Calculations on the reaction MoO2(CH3C(O)CC(CH3)O)(acac)* → MoO2(acac)* + CH3C(O)CC(CH3)O* on Mo(110) (acac: acetylacetonate) with harmonic transition-state theory on RPBE//rev-vdW-DF2 (remark: the barrier may be too low, as DFT didn't follow the whole path; the barrier may be far too high, as the path may not begin at the reactant's lowest pose) yield a log10 of the reverse rate coefficient in s⁻¹ per surface site at 300 °C, for unit coverages of the reacting species of 1.4.